First-principles data

When C3H6LiO7P (P-1) is calculated with r2SCAN+rVV10, the nearest neighbours (H–O) is 0.97 Å, the nearest neighbours (H–C) is 1.08 Å, the nearest neighbours (C–O) is 1.24 Å, the nearest neighbours (C–C) is 1.33 Å, the nearest neighbours (P–O) is 1.50 Å and the nearest neighbours (Li–O) is 1.89 Å.
When Y8GaP3Te4 (R-3m) is calculated with r2SCAN+rVV10, the nearest neighbours (Y–P) is 2.82 Å, the nearest neighbours (Y–Ga) is 2.84 Å and the nearest neighbours (Y–Te) is 3.11 Å.
When Ag2 Cl8 Cs1 Mo1 (No. 2) is calculated with r2SCAN+U+rVV10, the nearest neighbours (Mo–Cl) is 2.36 Å, the nearest neighbours (Ag–Cl) is 2.51 Å and the nearest neighbours (Cs–Cl) is 3.37 Å.
We ran DFT-r2SCAN on LiSrCuO2 (P2/c) and found that its nearest neighbours (Cu–O) is 1.81 Å, its nearest neighbours (Li–O) is 2.06 Å and its nearest neighbours (Sr–O) is 2.50 Å.